First-principles data

[optB88-vdW] tetragonal SrMoO4, As(Mo), 1 in 4: total spin moment per cell = 1 μB, highest spin moment of any atom = 0.195 μB
[r²SCAN] indium scandium oxide InScO3 [R3m, No. 160], neutral Vac(Sc), 35-atom cell: total spin moment per cell = 3.001 μB, highest spin moment of any atom = 0.654 μB